compound & space group & case & functional & remark & result \\
\hline
4H-SiC (P63mc) with Ge on 0.781% of the C sites (3.8×10²⁰ cm⁻³) & - & periodic array of neutral dopants, site beside 4 Si (quasi-cubic), at the undoped r2SCAN lattice, a competing form, moved to the site beside 4 Si (hexagonal), site symmetry 3m & DFT (r2SCAN) & not checked against measurements & energy relative to the preferred form with site symmetry 3m 0.02 eV; mean nearest-neighbor distance of Ge 2.162 Å; shortest nearest-neighbor distance of Ge 2.157 Å; longest nearest-neighbor distance of Ge 2.177 Å; displacement of Ge from the lattice site 0.00 Å \\
CF$_{2}$ on rutile-phase SnO$_{2}$(110) bearing 4.7 singly coordinated OH and 4.7 bridging OH per nm² & - & adsorbed without dissociation, 0.78/nm² & r2SCAN+rVV10 & not checked against measurements; depends on the slab's thickness; at best metastable, as a reacted form is lower in r2SCAN+rVV10; a bond of the surface opens & adsorption energy (negative if bound) -1.69 eV \\
amorphous SiO$_{2}$ surface with 4.1 OH groups per nm² & - & band of the symmetric Si-O stretch of OH bonded to Si (mixed with the Si-O stretch of OH bonded to Si; motion of the slab's own bonds; one mode per cell), 1.5 nm² per periodic cell & r2SCAN+rVV10 & one small patch, and a learned potential made the glass & mean length of the stretching bonds 1.621 Å; Cartesian force constant between the bond's two atoms (along the bond) 27.3 eV/Å²; share of the named motion in the band 48 % \\
β-Si3N4 & P63/m & interstitial C, charge +3, spin 1/2, about Cs symmetry & hybrid DFT (HSE06) & - & net spin on all the C atoms 0.54 electrons; net spin on all the N atoms 0.34 electrons; net spin on all the Si atoms 0.11 electrons \\
non-crystalline InGaZnO$_{4}$ formed by cooling at 270 kelvin per picosecond & - & H atom (of a hydroxyl; nearest O at 1.022 and 1.55 Å; its O has Ga at 1.87 Å (which has 4 O), In at 2.14 Å (6 O)) at interstitial H (charge +1; as a hydroxyl; nearest metals Ga at 2.3 Å, Zn at 2.5 Å, Zn at 2.7 Å, In at 2.8 Å and In at 3.5 Å) & HSE06 on r2SCAN geometries & such values missed their lab check, which had only other elements; a learned potential made the glass; includes a lasting rearrangement of the glass & quadrupole coupling C_Q of ²H 0.148 MHz; field-gradient asymmetry η 0.13 \\
cyclo[C(C)CHCHCHCHCH] adsorbed on Mo(110) & - & - & optB88-vdW//rev-vdW-DF2 & the same calculation in rev-vdW-DF2 missed its lab check & formation energy (against CH4(g) and H2(g)) 5.43 eV \\
a-InGaZnO (In:Ga:Zn = 3:1:2) & - & Ga atom (bonded to 5 O at 1.81 to 2.06 Å), sample 7, generated by quenching, no defect introduced & DFT (r2SCAN) & such values missed their lab check; a learned potential made the glass & quadrupole coupling C_Q of ⁷¹Ga -13.0 MHz; field-gradient asymmetry η 0.58 \\
W(cyclo[CCHCHCHCH]) adsorbed on W(110) & - & - & rev-vdW-DF2 & this method missed its lab check & formation energy (against W(s), CH4(g) and H2(g)) 5.21 eV \\
gas-phase reaction Al(C2H5)2I → Al(C2H5)2 + I & - & - & a collision-limit estimate on PBE0-D3(BJ) with Lindemann falloff & not checked against measurements & log10 of an upper bound on the rate constant in s⁻¹ (300 °C, in 100 Pa of N2) -15.9 \\
wurtzite-structure Al$_{0.67}$Sc$_{0.33}$N with 8.33% of its cation sites occupied by Y & - & fully relaxed, single Al$_{28}$Sc$_{16}$Y$_{4}$N$_{48}$ SQS & r2SCAN+rVV10 & - & volume per cation site 24.07 Å³; c/a ratio 1.510; mean internal parameter u 0.3999 \\
Rh_2 on clean Ti-terminated TiN(111) & - & lowest-energy geometry found, no chemical reaction with the support & RPBE & the same calculation in r2SCAN+rVV10 missed its lab check; the program warned about an electronic state; the slab's magnetism may be an artefact & binding energy per atom against isolated adatoms (positive if bound) 0.03 eV; energy to detach one atom as an isolated adatom 0.05 eV; energy per atom relative to the bulk metal -0.79 eV; binding energy per atom against free atoms (positive if bound) 5.77 eV \\
N + Ne system (two neutral atoms in free space) & - & collision treated classically, repulsive wall only, lowest state found, as a function of relative translational energy & scalar-relativistic PBE0 & not checked against measurements & momentum-transfer cross section (at 100 eV) 1.43 Å²; momentum-transfer cross section (at 300 eV) 0.766 Å²; momentum-transfer cross section (at 1000 eV) 0.322 Å²; momentum-transfer cross section (at 3000 eV) 0.111 Å² \\
gaseous Rh(MeCp)(CO) & - & name: carbonyl(methylcyclopentadienyl)rhodium & r2SCAN-D4//ωB97X-D3(BJ) & a ground state's spin is unsure & electronic energy of the triplet relative to the singlet 0.02 eV \\
gas-phase fragmentation of the HNSi⁻ anion to Si⁻ and neutral NH & - & parent molecule: iminosilylene & ωB97M-V//ωB97X-D3(BJ) & not checked against measurements; more diffuse functions might bind the anion more; the ion is at best metastable & dissociation energy at 0 K 5.00 eV \\
gas-phase reaction VMe4 + H2O → VMe3(OH) + CH4 & - & - & CCSD(T)//PBE0-D3(BJ) & not checked against measurements; the barrier from the reactants' complex may be much higher & activation enthalpy at 298 K (one step, from separated reactants) 23.2 kJ/mol \\
gas-phase dissociation CoMe(CO)2⁻ → Co(CO)2⁻ + CH3 & - & - & ωB97M-V//ωB97X-D3(BJ) & not checked against measurements; unsure, as CCSD(T) disagrees; spin-contaminated; a ground state's spin is unsure & dissociation energy at 0 K 2.36 eV \\
Be + Kr system (two neutral atoms in free space) & - & lowest state found, E(AB) − E(A) − E(B) & scalar-relativistic Hartree-Fock & not checked against measurements & interaction energy (0.8 Å apart) 91.52 eV; interaction energy (0.9 Å apart) 62.83 eV; interaction energy (1 Å apart) 43.19 eV; interaction energy (1.1 Å apart) 29.62 eV; interaction energy (1.2 Å apart) 20.36 eV; interaction energy (1.3 Å apart) 14.12 eV \\
rutile (titanium(IV) oxide) & - & P$_{\mathrm{O}}$, each chemical potential set to the energy per atom of the pure element & hybrid DFT (HSE06) & an unsure finite-size correction; not checked against measurements & formation energy with Fermi level in mid gap -4.00 eV; most stable charge with Fermi level in mid gap 7 e; formation energy with Fermi level at valence band top (charge +7) -15.93 eV \\
the reaction CH3C(CH2)OH* → CH3C(CH)OH* + H* on Ru/Si-terminated CsCl-type RuSi(110) & - & - & RPBE//rev-vdW-DF2 & not checked against measurements & reaction energy (each species adsorbed separately) 0.61 eV \\
HfO$_{2}$-covered GaAs(110) & - & model's 50 O atoms bonded to three Hf in the amorphous HfO2 in a stack & PBEsol on HSE06 geometries & atoms' shifts narrowly missed their lab check; one small model of the interface & mean initial-state O 1s binding-energy shift (relative to the mean line inside the amorphous HfO2) -0.10 eV; lowest initial-state O 1s binding-energy shift (relative to the mean line inside the amorphous HfO2) -0.57 eV; highest initial-state O 1s binding-energy shift (relative to the mean line inside the amorphous HfO2) 0.46 eV \\
Al & Fm-3m & Nb on Al's site at the coherent twin boundary on (111) & r2SCAN (VASP) & - & Bader charge of Nb (on the site nearest the fault plane) -0.4 e; shortest Nb-Al distance (on the site nearest the fault plane) 2.816 Å; displacement of Nb off its site (on the site nearest the fault plane) 0.00 Å; Bader charge of Nb (far from the fault) -0.4 e; shortest Nb-Al distance (far from the fault) 2.811 Å; displacement of Nb off its site (far from the fault) 0.00 Å \\
chlorine-covered silicon (001)-2×1 surface with its in-plane lattice parameter changed by −1.5% & - & reaction SiCl2(g) + Cl* → SiCl3* (insertion in a surface bond) at a surface Si atom, in-plane supercell area 2.29 nm² & transition-state theory on ωB97M-V//r2SCAN+rVV10 with a CCSD(T) cluster correction & not checked against measurements & log10 of the rate of crossing the barrier in s⁻¹ (from the gas at 1 Torr, per free site, 400 °C) -1.8; log10 of the rate of crossing the barrier in s⁻¹ (from the gas at 1 Torr, per free site, 600 °C) -1.0; log10 of the rate of crossing the barrier in s⁻¹ (from the gas at 1 Torr, per free site, 800 °C) -0.5; log10 of the rate of crossing the barrier in s⁻¹ (from the gas at 1 Torr, per free site, 1000 °C) -0.2; log10 of the rate constant of crossing the barrier in s⁻¹ (from the adsorbed state, 400 °C) 7.1; log10 of the rate constant of crossing the barrier in s⁻¹ (from the adsorbed state, 600 °C) 8.1 \\
(benzene)(1,3-cyclohexadiene)ruthenium adsorbed on bare Co(0001) & - & coverage 1.19 per nm², intact & r2SCAN+rVV10 & partly dissociated, with a bond stretched by over 18% & shortest bond from adsorbate Ru to surface Co 2.74 Å; shortest bond from adsorbate C to surface Co 2.03 Å; shortest bond from adsorbate H to surface Co 1.81 Å; largest change in Ru-C bond length on adsorption 0.759 Å; largest change in C-C bond length on adsorption 0.063 Å; largest change in C-H bond length on adsorption 0.062 Å \\
amorphous GaZnO_x (Ga/Zn = 1/1) & - & Ga atom (bonded to 4 O; 3.13 Å from the defect) at interstitial H (charge -1; as H on metal; nearest metals Zn at 1.6 Å, Zn at 1.9 Å, Ga at 2.2 Å, Ga at 3.0 Å and Ga at 3.1 Å) & LAK on r2SCAN geometries & such values missed their lab check; a learned potential made the glass; usually not the lowest form at this charge & quadrupole coupling C_Q of ⁷¹Ga -15.1 MHz \\